{"formula": "Rh/Rh(111), single adatom at a B-type step with alternating Rh and Cu edge atoms", "xc": "transition-state theory on PBEsol", "remark": "the same calculation in r2SCAN+rVV10 missed its lab check on barriers; the adatom is metastable, as it's lower once it enters or rearranges the surface; the added element's arrangement is assumed", "terrace diffusion hop rate per path at 25 °C [s⁻¹]": 5.2e+08, "terrace diffusion hop rate per path at 100 °C [s⁻¹]": 2.8e+09, "terrace diffusion hop rate per path at 250 °C [s⁻¹]": 1.9e+10, "terrace diffusion hop rate per path at 400 °C [s⁻¹]": 5.5e+10}
{"formula": "gaseous As(iPr)", "case": "name: isopropylarsenic", "xc": "ωB97M-V//ωB97X-D3(BJ)", "remark": "not checked against measurements", "electron affinity (adiabatic) [eV]": 0.87}
{"formula": "hydroxylated monoclinic HfO2(-111) surface (2.3 terminal OH/nm², 2.3 bridging OH/nm²)", "case": "surface O atom (bonded to 3 Hf, and to Hf of the adsorbate; 1.3 Å below the adsorbate-free surface's top heavy atom) beside intact adsorbed HfF4, coverage 0.76 per nm²", "xc": "r2SCAN+rVV10", "minimum bond distance r_min(O–Hf) [Å]": 2.20, "length of the longest oxygen–hafnium bond [Å]": 2.28, "O(surface)-Hf(adsorbate) bond distance [Å]": 2.18}
{"formula": "Ge", "case": "substitutional Hg, net spin 2 μB at charge 0 and 1 μB at charge -1", "xc": "r²SCAN", "remark": "the spin is unsure; less sure for a partly filled level; depends on the cell's size; such energies were too low in their lab check", "vertical emission energy for radiative electron capture at charge state 0 [eV]": 0.31, "Franck-Condon photoionization energy for electron release from charge -1 [eV]": 0.36, "vertical transition energy for radiative hole capture, initial charge state -1 [eV]": 0.09, "vertical hole photoionization energy of the defect in charge state 0 [eV]": 0.13}
{"formula": "Mo(110), with half a layer of O in threefold hollows (2×1)", "case": "etch step HBr(g) → Br (on 3 Mo) + H (on 1 O) (HBr splitting its H-Br bond, starting over Mo and O), 1.12 nm² cell", "xc": "RPBE//r2SCAN+rVV10", "remark": "not checked against measurements", "adsorption energy E_ads prior to reaction, with negative values for exothermic adsorption [eV]": 0.15, "ΔE_rxn (separated reactants → product) [eV]": -0.69}
{"formula": "monoclinic β polymorph of Ga2O3 (C2/m) with O-site Br doping (site fraction 5.56%, dopant density 3.2×10²¹/cm³)", "case": "periodic array of neutral dopants, site beside 3 Ga (1 of them tetrahedral), at the undoped r2SCAN lattice, no spin-orbit coupling", "xc": "HSE06 on r2SCAN geometries", "remark": "this method missed its lab check; forms that distort the whole host were lower", "Fermi level relative to the valence band maximum [eV]": 5.359, "absorption-edge blueshift [eV]": 1.234, "m*_e,opt [mₑ]": 0.592, "bare plasma energy [eV]": 2.72}
{"formula": "substitutional N on the O site in amorphous In-Ga-O (In:Ga = 1:2)", "case": "at an O site originally bonded to Ga at 1.79 Å, Ga at 1.83 Å", "xc": "HISS", "remark": "a learned potential made the glass; not checked against measurements, and a related check on crystals missed; a single hole may be bound too weakly; one site in one model", "(+1/0) charge transition level below the CBM [eV]": 1.08, "(0/-1) charge transition level below the CBM [eV]": 1.31, "(+1/0) charge transition level above the VBM [eV]": 2.92, "(0/-1) charge transition level above the VBM [eV]": 2.69}
{"formula": "Si", "case": "complex formed by substitutional In and a Fe interstitial, charge 0, spin 3/2, about C2v symmetry", "xc": "HSE", "summed spin population Σρ(Fe) [electrons]": 2.75, "summed spin population Σρ(In) [electrons]": 0.05, "summed spin population Σρ(Si) [electrons]": 0.20}
{"formula": "H2O/2OH defect from one additional water molecule in amorphous In-Ga-Zn-O (cation composition 3:1:2)", "case": "at a site beside a void where it rests at charge 0 as two hydroxyls, with O bonded to In at 2.19 Å, In at 2.21 Å, In at 2.27 Å, and O bonded to Zn at 2.03 Å, In at 2.10 Å, Fermi level at the conduction band minimum, against water vapour", "xc": "DD-PBE0", "remark": "a learned potential made the glass; not checked against measurements, and a related check on crystals missed; without dispersion; one site in one model; includes a lasting rearrangement of the glass", "charged-state formation energy (q = 0) [eV]": -1.24}
{"formula": "the Σ3 (11 11 -7)/(-1 -1 17)[1-10] asymmetric tilt grain boundary in fcc Al", "xc": "r2SCAN + Landauer transport", "remark": "this method missed its lab check; may include another fault beside the boundary; a lower structure may exist", "areal resistance [fΩ m²]": 0.238, "⟨R⟩ for electrons impinging from the (11 11 -7) grain [%]": 23.3, "⟨R⟩ for electrons impinging from the (-1 -1 17) grain [%]": 27.4, "G/A (Landauer) [×10¹⁵ S/m²]": 1.064}
{"formula": "added hydrogen atom in amorphous WN", "case": "in one cell, at the most stable site, with nearby atoms N 1.03, N 2.32, N 2.38 Å away, without zero-point energy", "xc": "r²SCAN", "remark": "not checked against measurements; a learned potential made the glass", "solution energy E_s per dissolved atom at the energetically preferred site, from H2 gas [eV]": -0.38}
{"formula": "oxidative addition CuCl(g) + H2O(g) → CuH(OH)Cl(g)", "xc": "PW6B95-D3(BJ)//ωB97X-D3(BJ)", "remark": "the same calculation in ωB97M-V missed its lab check on transition metals' reaction enthalpies; a species has a lower, rearranged form; a species is a high-lying triplet, not what would really form", "heat of reaction ΔH at 298 K [kJ/mol]": 237.4}